ZnO:Sb (P6₃mc) with [Sb] = 8.8×10²⁰ cm⁻³ (2.08% of Zn sites), periodic dopant array, charge state q = 0, cell fixed to the undoped r2SCAN lattice, local symmetry 3m, no SOC by HSE06 on r2SCAN geometries (remark: this method missed its lab check; another form is close in energy, and other methods may prefer it) => Fermi energy measured from the top of the valence band 3.493 eV, optical band gap widening 1.104 eV, optical (conductivity) effective mass of electrons 0.457 m_0, unscreened plasma energy ħω_p 1.63 eV
ZnO (P63mc) with Sc on 2.78% of the Zn sites (1.2×10²¹ cm⁻³), periodic array of neutral dopants, at the undoped r2SCAN lattice, no spin-orbit coupling by HSE06 on r2SCAN geometries (remark: this method missed its lab check) => Fermi energy measured from the top of the valence band 3.628 eV, optical band gap widening 1.259 eV, optical (conductivity) effective mass of electrons 0.441 m_0, unscreened plasma energy ħω_p 1.92 eV
InGaZnO4 (R3m) containing 3.1×10²¹ cm⁻³ of W_Ga defects (25% of Ga sites), crystalline, separate Ga and Zn layers, periodic dopants (q = 0, site sym. m), undoped r2SCAN cell, w/o SOC by HSE06 on r2SCAN geometries (remark: this method missed its lab check; another form is close in energy, and other methods may prefer it; dopant states pin the Fermi level, so the carrier count is an estimate) => Fermi energy measured from the top of the valence band 3.670 eV, optical band gap widening 0.642 eV
hexagonal ZnO (P63mc) with Zr substituting for 6.25% of the Zn atoms (2.6×10²¹ cm⁻³), neutral dopants in a periodic supercell, undoped r2SCAN lattice parameters, without SOC by LAK on r2SCAN geometries (remark: the same calculation in HSE06 missed its lab check) => Fermi energy measured from the top of the valence band 3.581 eV, optical band gap widening 2.462 eV, optical (conductivity) effective mass of electrons 0.740 m_0, unscreened plasma energy ħω_p 3.14 eV
crystalline InGaZnO4 (R3m) containing 4.9×10²⁰ cm⁻³ of substitutional Sn on 4% of the Ga positions, Ga and Zn on separate crystal planes, periodically arranged neutral dopants, cell fixed to the undoped r2SCAN one, spin-orbit interaction omitted by LAK on r2SCAN geometries (remark: the same calculation in HSE06 missed its lab check) => Fermi energy measured from the top of the valence band 2.667 eV, optical band gap widening 0.691 eV, optical (conductivity) effective mass of electrons 0.360 m_0, unscreened plasma energy ħω_p 1.37 eV
InGaZnO4 (R3m) containing 1.4×10²¹ cm⁻³ of Ge_Ga defects (11.1% of Ga sites), Ga and Zn on separate crystal planes, periodically arranged neutral dopants, cell fixed to the undoped r2SCAN one, spin-orbit interaction omitted by HSE06 on r2SCAN geometries (remark: this method missed its lab check) => Fermi energy measured from the top of the valence band 4.156 eV, optical band gap widening 1.174 eV, optical (conductivity) effective mass of electrons 0.441 m_0, unscreened plasma energy ħω_p 2.07 eV
P-doped SiGe (F-43m, 7.3×10²⁰ cm⁻³, 3.12% of Si sites substituted), ordered alloy, neutral dopants in a periodic supercell, undoped r2SCAN lattice parameters, without SOC by LAK on r2SCAN geometries (remark: the same calculation in HSE06 missed its lab check) => Fermi energy measured from the top of the valence band 1.307 eV, optical (conductivity) effective mass of electrons 0.406 m_0, unscreened plasma energy ħω_p 1.58 eV
tetragonal SnO2 (P42/mnm) with 6.25% of the Sn atoms replaced by As (1.7×10²¹ cm⁻³), neutral dopants in a periodic supercell, undoped r2SCAN lattice parameters, without SOC by LAK on r2SCAN geometries (remark: the same calculation in HSE06 missed its lab check; the Fermi level is uncertain) => Fermi energy measured from the top of the valence band 2.985 eV, optical band gap widening 1.032 eV
Ta-substituted In2O3 (Ia-3, 3.12% of In atoms replaced, dopant density 9.5×10²⁰ cm⁻³), neutral dopants periodically arranged on sites of symmetry 2 with 6-fold oxygen coordination, undoped lattice constants from r2SCAN, SOC omitted by TASK on r2SCAN geometries (remark: the same calculation in HSE06 missed its lab check; another form is close in energy, and other methods may prefer it) => Fermi energy measured from the top of the valence band 4.174 eV, optical band gap widening 1.531 eV, optical (conductivity) effective mass of electrons 0.530 m_0, unscreened plasma energy ħω_p 2.23 eV
heavily selenium-doped GaAs (F-43m, 1.4×10²¹ dopant atoms/cm³ on 6.25% of the arsenic sites), neutral dopants in a periodic supercell, undoped r2SCAN lattice parameters, without SOC by LAK on r2SCAN geometries (remark: the same calculation in HSE06 missed its lab check; the Fermi level is uncertain; the sampled k-points may miss some valleys) => Fermi energy measured from the top of the valence band 2.106 eV, optical band gap widening 0.759 eV
SnO2 (P42/mnm) with P on 6.25% of the Sn sites (1.7×10²¹ cm⁻³), periodic array of neutral dopants, at the undoped r2SCAN lattice, no spin-orbit coupling by r2SCAN (remark: the same calculation in HSE06 missed its lab check; the Fermi level is uncertain) => Fermi energy measured from the top of the valence band 2.927 eV, optical band gap widening 1.378 eV